K2O4SiSr in #121 by DFT-HSE06 -> formation energy per atom -2.4 eV atom⁻¹
Ag2CdGeS2Se2 in #5 by DFT-HSE06 (remark: doubtful: it includes the strain energy of another functional's geometry) -> formation energy per atom -0.4 eV atom⁻¹